Within r2SCAN+U, LuTi7V16O32 (I-42m) is found to have a heat of formation of -2.70 eV/atom.
Cd3Ti3O (Fd-3m) was studied in PBEsol, where its heat of formation equals -0.69 eV/atom.
Within HSE06, GeTe2O6 (P2_1/c) is found to have a heat of formation of -1.21 eV/atom.
GaCoFe3 (R-3m) was studied in r2SCAN+rVV10, where its heat of formation equals -0.12 eV/atom.
Within r2SCAN, Sc11Ta3O24 (P1) is found to have a heat of formation of -3.67 eV/atom.
Ga3Cu2La (P6/mmm) was studied in r2SCAN, where its heat of formation equals -0.47 eV/atom.
Within r2SCAN+rVV10, YBi15O24 (Pm) is found to have a heat of formation of -1.47 eV/atom.
AlInAu2Se4 (I-4) was studied in r2SCAN+rVV10, where its heat of formation equals -0.43 eV/atom.
Within r2SCAN+U, Lu7ZrW8O32 (P1) is found to have a heat of formation of -2.93 eV/atom.
Within r2SCAN, Ga2Mg3Ge3 (Pnma) is found to have a heat of formation of -0.10 eV/atom.
Within r2SCAN, RuSeS (P213) is found to have a heat of formation of -0.60 eV/atom.
Within r2SCAN, CrPdSbO6 (P4_2nm) is found to have a heat of formation of -1.45 eV/atom.
Cu2AlSe3 (Imm2) was studied in r2SCAN+rVV10, where its heat of formation equals -0.56 eV/atom.
In7MgSi4F24 (P-43m) was studied in r2SCAN, where its heat of formation equals -2.71 eV/atom.
Mo2ZnO4 (Fd-3m) was studied in r2SCAN+U, where its heat of formation equals -1.88 eV/atom.
Within r2SCAN+rVV10, CdMgTeS (P3m1) is found to have a heat of formation of -0.96 eV/atom.
chalcopyrite AlAgTe2 was studied in r2SCAN, where its heat of formation equals -0.44 eV/atom.
Within r2SCAN+rVV10, Zn3MgTe4 (Pmn2_1) is found to have a heat of formation of -0.64 eV/atom.
Within r2SCAN+rVV10, YTlTe2 (R-3m) is found to have a heat of formation of -1.25 eV/atom.
Cu2VTi (P4/nmm) was studied in r2SCAN, where its heat of formation equals -0.04 eV/atom.
Ni3Fe2 (P4/mmm) was studied in r2SCAN, where its heat of formation equals -0.11 eV/atom.
Al24Ga7MnN32 (Cm) was studied in r2SCANh, where its heat of formation equals -1.38 eV/atom.
Within r2SCAN, Ag2SrSiS4 (I-42m) is found to have a heat of formation of -1.02 eV/atom.
Within r2SCAN, U3RbO9 (P6/mmm) is found to have a heat of formation of -3.22 eV/atom.
Within r2SCAN+U, MnCu16Y7O32 (C2) is found to have a heat of formation of -1.82 eV/atom.
Within r2SCAN, BiRhSm (Pnma) is found to have a heat of formation of -0.83 eV/atom.
ScAl2B6 (P6/mmm) was studied in r2SCAN+rVV10, where its heat of formation equals -0.35 eV/atom.
Hg4AgSe5 (R3m) was studied in r2SCAN, where its heat of formation equals -0.18 eV/atom.
Within r2SCAN+rVV10, Ca2TeS (I-42d) is found to have a heat of formation of -1.91 eV/atom.
Within r2SCAN+rVV10, La2NI2 (R-3m) is found to have a heat of formation of -1.62 eV/atom.
Within r2SCAN, Sc16Al47Si (I4/mmm) is found to have a heat of formation of -0.47 eV/atom.
GaZn2CuTe4 (I-42m) was studied in r2SCAN+rVV10, where its heat of formation equals -0.42 eV/atom.